Computed values

the polar dissociation of an isolated PtBr(CO)₂ molecule to PtBr(CO)⁻ and CO⁺ by electron impact was studied in PBE0-D3(BJ)//ωB97X-D3(BJ) (remark: not checked against measurements), where its thermodynamic energy threshold E_thr at 0 K equals 11.67 eV. Within r2SCAN, a complex of phosphorus replacing silicon and phosphorus replacing silicon in beta-Si₃N₄ (charge 0, atom: N with 1 P at 1.54 Å and 1 Si at 1.67 Å, 1.5 Å from the defect) is found to have a N Bader charge q (ground state) of -2.13 e and a N Bader charge variation ΔQ with respect to the perfect lattice of 0.18 e. Within PBEsol + Boltzmann transport with a constant mean free path, hexagonal CaZnSn [P6₃mc] (relaxed using the r2SCAN functional) (remark: the same calculation in r2SCAN missed its lab check; the mean Hall coefficient's sign depends on the scattering that is assumed) is found to have a 295 K ordinary Hall coeff. (low field, B along a, − for electrons, + for holes) of -1.44 ×10⁻¹⁰ m³/C, an ordinary Hall resistivity per unit field ρ_H/B at 295 K for weak B along c (negative for electron-like conduction) of -12.5 ×10⁻¹⁰ m³/C and a directional mean of the ordinary Hall coefficient for ω_cτ ≪ 1 at 295 K (R_H < 0 for electrons) of -5.12 ×10⁻¹⁰ m³/C. Within DD-RSH-CAM, manganese replacing indium in zinc-blende InP is found to have a shortest Mn–P bond length, q = 0 of 2.48 Å, an off-center displacement of Mn (charge state 0) of 0.04 Å, a shortest Mn–P bond length, q = -1 of 2.49 Å and an off-center displacement of Mn (charge state -1) of 0.05 Å. Within optB88-vdW//rev-vdW-DF2, a layer of atomic fluorine adsorbed on the nitrogen-terminated (101̄1) face of ε-TaN (slab cell with a surface area of 1.12 nm²) (remark: not checked against measurements; the surface itself rearranges; at best metastable in rev-vdW-DF2; lies above a mixture of thinner and denser layers in rev-vdW-DF2) is found to have a mean energy of formation per adsorbate from F₂(g) at 16.1 per nm² of -4.00 eV. A Ru atom (in C7H9Ru; bonded to 5 C, and to O and 4 Ru of the surface) of the adsorbed product of the step Ru(EtCp)2 → Ru(EtCp)* + EtCp* on (2×2)-O_hcp/Ru(0001) at θ_O = 0.25 (adsorbate coverage of 0.99 per nm²) was studied in PBEsol ΔSCF on r2SCAN+rVV10 geometries (remark: not checked against measurements; the product may have lower forms; less sure for a transition metal in a compound), where its core-level Ru 3d5/2 binding-energy shift (relative to Ru bonded to 10 C in gaseous Ru(EtCp)2, after adding the adsorbate-free surface's work function) equals -0.21 eV. Within rev-vdW-DF2, Mo(CO) adsorbed on Si-terminated tetragonal MoSi2(112) (remark: this method missed its lab check) is found to have a ΔE_form (ref. Mo(s), CH₄(g), H₂O(g), H₂(g)) of 1.48 eV. Within TASK on r2SCAN+rVV10 geometries, a (001)-oriented ferroelectric PbTiO₃ film (P4mm) sandwiched between short-circuited rhodium-terminated RhAl(001) electrodes (16 cation planes thick, ending in TiO2 below and PbO above, CsCl-type RhAl strained to fit the film, abrupt single-domain model, at the top electrode) (remark: the same calculation in r2SCAN+rVV10 missed its lab check; the electrode is strained by up to 7.8%; carriers spilled into the film in r2SCAN+rVV10, so barriers and fields reflect a pinned band edge, not the interface; includes any change in the interface's bonding) is found to have an n-type SBH difference between polarization states (away from minus toward the electrode) of 0.17 eV. Within B2GP-PLYP-D3(BJ)//ωB97X-D3(BJ), the gas-phase dissociative electron attachment e⁻ + tBuBr → CH3CBr(CH2)CH3⁻ (as loosely held pieces) + H (parent molecule: tert-butyl bromide) (remark: not checked against measurements) is found to have a thermodynamic energy threshold E_thr at 0 K of 0.87 eV. the fifth transition state in the aqueous cleavage of the Si-N bond of Si(NH2)2-NH in the ring Si(NH2)2NH(SiH2NH) (a cluster model of silicon nitride) by water (helped by H3PO4) (3 further explicit waters, etchant at 1 mol/L, associative path; at this point: Si-O breaks) was studied in B3LYP-D4/C-PCM, where its internuclear distance of the scissile Si–N bond to the leaving group equals 2.024 Å and its magnitude of the imaginary vibrational frequency equals 116 cm^-1. a free pair of neutral neon and rhenium atoms (screened-to-unscreened ratio of the internuclear potential, for the lowest state found) was studied in scalar-relativistic r2SCAN (remark: not checked against measurements; lacks spin-orbit coupling, which matters here), where its ratio of the interatomic potential to the unscreened nuclear Coulomb repulsion at 2.6 Å equals 6.29e-05, its ratio of the interatomic potential to the unscreened nuclear Coulomb repulsion at 2.8 Å equals 3.79e-05, its ratio of the interatomic potential to the unscreened nuclear Coulomb repulsion at 3 Å equals 2.22e-05 and its ratio of the interatomic potential to the unscreened nuclear Coulomb repulsion at 3.25 Å equals 1.05e-05. Within RPBE//rev-vdW-DF2, the H-transfer step from adsorbed SiH₂(CH₃)₂ to the Mo(110) surface, SiH₂(CH₃)₂* → SiH(CH₃)₂* + H* (remark: it probably has a faster way to split) is found to have a reaction barrier measured from the adsorbed reactant of 0.02 eV and an apparent activation barrier, referenced to the gas-phase reactant of -1.14 eV. Within B2GP-PLYP-D3(BJ)//ωB97X-D3(BJ), dissociative electron ionisation of an isolated BHCl₂ molecule giving neutral BHCl, Cl⁺ and 2 outgoing electrons (remark: not checked against measurements) is found to have a thermodynamic energy threshold E_thr at 0 K of 18.03 eV. Within harmonic transition-state theory on optB88-vdW//rev-vdW-DF2, the H-transfer step from adsorbed CH₃CH(CH₃)O to the Ni(111) surface, CH₃CH(CH₃)O* → CH₃C(CH₃)O* + H* (remark: the same calculation in rev-vdW-DF2 missed its lab check on barriers) is found to have a log10 k_fwd (s⁻¹) at 200 °C of 4.7, a log10 k_fwd (s⁻¹) at 300 °C of 6.2, a log10 k_fwd (s⁻¹) at 400 °C of 7.2 and a 300 °C reverse rate constant per site at unit coverages, log10(k/s⁻¹) of 8.0. a C dangling bond (backed by three C, a C on a Si site of the top layer) with P in place of the C near the interface of SiO2 on the polar faces of 4H-SiC (model 4) (depth 1.1 Å in the 4H-SiC, SiO₂ on Si-face (0001), interface 1) was studied in HSE06 (remark: one site in one model; shallow levels aren't counted), where its q(E_F = E_VBM), 4H-SiC equals 1 e and its q at E_F = E_CBM (4H-SiC) equals 0.00 e. Within RPBE//rev-vdW-DF2, the reaction SiHBr3* → SiHBr2* + Br* on Si-terminated Mo3Si(110) (remark: it probably has a faster way to split; DFT didn't follow the whole path; the top lies below the separated reactants or products) is found to have an apparent activation barrier, referenced to the gas-phase reactant of 0.28 eV. Within r2SCAN+rVV10, the reaction Al* + 3 F* + 3 HBr(g) → Al vacancy + AlBr3(g) + 3 HF(g) at a top Al atom (originally bonded to 4 F and 2 O) on amorphous AlOF (in a rebuilt form of the surface, 1.39 nm² cell) (remark: this method missed its lab check on which materials etch; one site of one small amorphous model) is found to have an overall reaction energy per removed atom of 6.25 eV. Within HSE06 ΔSCF on r2SCAN+rVV10 geometries, a surface O atom (bonded to H and Si, and to Hf of the adsorbate; level with the adsorbate-free surface's top heavy atom) beside the adsorbed product of the step O-Hf(NEtMe)3* + MeNH2 → O-Hf(NHMe)(NEtMe)2* + HNEtMe (earlier: Hf(NEtMe)4 binds at O-H and loses NEtMe as HNEtMe) on low-cristobalite SiO₂ (101) facet terminated by single silanols at 4.9/nm² (adsorbate coverage of 0.61 per nm²) (remark: its lab check passed, but had no case like this; the product may have lower forms) is found to have an O 1s binding energy (referenced to the vacuum level of the adsorbate-free surface, calibrated to one measured line) of 538.97 eV and a binding energy offset of the oxygen 1s photoemission peak from the substrate's own peak of 1.02 eV. A Si atom (in ClSi; bonded to Cl, and to 2 Ru of the surface) of reacted SiH2Cl2 (split into ClSi (on Ru), 2 × H (on Ru) and Cl (on Al and Ru)) on clean (110) surface of RuAl (adsorbate coverage of 1.00 per nm²) was studied in r2SCAN ΔSCF on r2SCAN+rVV10 geometries (remark: its lab check passed, but had no case like this; other products may be lower), where its Fermi-referenced Si 2p3/2 XPS binding energy calibrated to a single measured peak equals 99.75 eV. Within r2SCAN ΔSCF, an In atom (neighbours O at 2.05, 2.11, 2.15, 2.17 and 2.21 Å; nearest metal Zn at 2.99 Å; 2.37 Å from the defect) at an O vacancy (charge +2; the missing O was bonded to 3 In and 2 Zn; nearest metals Zn at 2.2 Å, In at 2.4 Å, In at 2.4 Å, Zn at 2.4 Å and In at 2.6 Å) in indium zinc oxide (amorphous, 1 In per 2 Zn) (remark: not checked against measurements; a learned potential made the glass; without the cell's charged background, about 0.2 eV higher per unit of positive charge) is found to have a ΔBE(In 3d) relative to the In mean in the defect-free film of 0.21 eV. Within LC-ωPBE-D3(BJ)/SMD//B3LYP-D4, the aqueous cleavage of the Si-N bond of Si(OSiH3)3-NHSiH3 (a cluster model of silicon oxynitride) by H3PO4 (3 further explicit waters, etchant at 1 mol/L, associative path) (remark: this method missed its lab check; ωB97M-V's Si-N barriers are far below those from measured etch rates) is found to have a Δ‡G at 25 °C (greatest increase from the reactants or any preceding local minimum) of 52.5 kJ mol⁻¹ and a log10 of the Eyring rate constant per bond (s⁻¹) at 25 °C and 1 M etchant of 3.6. Ca on Si's site paired with one Si vacancy in CaSi [Cmcm] was studied in RPBE + transition-state theory with r2SCAN vibrations (remark: the same calculation in r2SCAN missed its lab check on diffusion in compounds; uses lower magnetic states in which it wasn't relaxed), where its log₁₀ of the defect's own diffusivity parallel to c (cm²/s, not multiplied by defect concentration) at 300 °C equals -14.9. unsaturated Si bond on an Si atom bonded to one Ge, one O and one Si near the interface of HfO₂/SiO₂ on Si₀.₇₅Ge₀.₂₅(001) with the in-plane lattice constant of Si (0.6 Å into the Si0.75Ge0.25 from interface 1, the upper (001) face of Si0.75Ge0.25 against SiO2, total charge 0, reaction: Si-H + H2O → Si-OH + H2) was studied in r2SCAN (remark: one path at one site in one model; the products have a lower arrangement; not checked against measurements), where its activation energy of the reverse reaction equals 1.53 eV and its reaction energy (negative = exothermic) equals 1.83 eV. Si interstitial in a-Ta₂N (optimized from starting points in the largest free-volume pockets, avg. over sites) was studied in RPBE on r2SCAN geometries (remark: not checked against measurements; a learned potential made the glass; the glass settled further at some sites), where its solution energy with bulk silicon as the reference state equals -0.36 eV. The ligand transfer F* + Al(CH3)3 → CH3* + AlF(CH3)2, which hands CH3 to a top Hf atom (originally bonded to 5 F and 3 O) on fluorinated (1̄11) facet of m-HfO₂ carrying 18.3 F per square nanometre (1.31 nm² slab cell) was studied in r2SCAN+rVV10 (remark: the starting site has a lower form; the surface is metastable, as it has a lower form), where its r(C-Hf) at the TS, bond formed equals 2.27 Å, its r(Al-F) at the TS, bond formed equals 1.76 Å, its Al-C separation at the saddle point (bond broken in the reaction) equals 2.78 Å, its F-Hf separation at the saddle point (bond broken in the reaction) equals 2.12 Å and its lower bound on the imaginary frequency of the transition state equals 68 cm^-1. Within PW6B95-D3(BJ)//ωB97X-D3(BJ), the product complex (PC) for the ligand exchange MoCl₄(g) + AlI₃(g) → MoCl₃I(g) + AlClI₂(g) (2S+1 = 3) (remark: not checked against measurements) is found to have a ΔH_298 with respect to the isolated reactants of -100.7 kJ mol⁻¹. initially bare monoclinic ZrO2(-111), after adsorbing 5.3 HF per nm² (1.33 nm² cell) was studied in r2SCAN+rVV10 (remark: a rebuilt layer, which a real surface needn't reach), where its mean Bader charge before modification of surface O bonded to 2 H of the added atoms equals -1.22 e, its final-state mean Bader charge of surface oxygen bonded to 2 added H equals -1.22 e, its initial mean bond distance to back-bonded Zr neighbours, intact bonds, for surface O that takes up 2 added H equals 1.979 Å and its final mean length of surviving O–Zr back bonds at surface O coordinated by 2 added H equals 2.283 Å. gaseous InCpMe (name: (cyclopentadienyl)(methyl)indium) was studied in ωB97X-D3(BJ), where its shortest distance from the central indium atom to a ligand carbon atom equals 2.233 Å, its longest center-to-ligand In–C distance equals 2.694 Å and its C–In–Cp(centroid) equals 111 °. A Mo atom (bonded to 2 O at 2.15 to 2.35 Å and 6 Mo at 2.65 to 3.08 Å; in the electrode's outer plane) in a stack of monoclinic HfO2(010) between Mo(110) electrodes was studied in PBEsol ΔSCF on r2SCAN geometries (remark: atoms' shifts narrowly missed their lab check; one small model of the interface), where its XPS binding energy of Mo 3d5/2 with respect to the Fermi level, calibrated to a single experimental line equals 228.14 eV, its Mo 3d chemical shift from the mean binding energy in the electrode interior equals -0.04 eV, its Mo 3d core-level shift in the initial-state approximation, referenced to the mean line inside the electrode equals 0.17 eV and its core-hole screening contribution to the Mo 3d binding energy shift from the average line position inside the electrode equals -0.21 eV. Within HSE06 on r2SCAN geometries, an O atom (bonded to 2 In and 1 Zn; to 2 In, 1 Ga and 1 Zn without the defect; 3.64 Å from the defect) at interstitial H (charge +1; as a hydroxyl; nearest metals In at 2.5 Å, In at 2.7 Å, Zn at 2.8 Å, In at 2.9 Å and In at 3.0 Å) in amorphous In-Ga-Zn oxide (In:Ga:Zn = 5:1:3) (remark: such values missed their lab check; a learned potential made the glass) is found to have a nuclear quadrupole coupling constant C_Q of ¹⁷O of 3.27 MHz. Within scalar-relativistic Hartree-Fock, a free pair of neutral magnesium and scandium atoms (lowest unrestricted SCF solution located) (remark: unlike r2SCAN's) is found to have a difference between the numbers of majority- and minority-spin electrons at 2.6 Å of 1 and a difference between the numbers of majority- and minority-spin electrons at 2.8 Å of 1. Within r2SCAN ΔSCF on r2SCAN+rVV10 geometries, a C atom (bonded to 3 H and N; one of 6 alike) of intact adsorbed SiH(NMe2)3 on amorphous Al2O3 with 7.2 OH per nm² (coverage 0.90 per nm²) (remark: its lab check passed, but had no case like this; one small patch, and a learned potential made the glass; the surface is metastable, as it has a lower form) is found to have a C 1s binding energy (referenced to the vacuum level of the adsorbate-free surface, calibrated to one measured line) of 291.32 eV.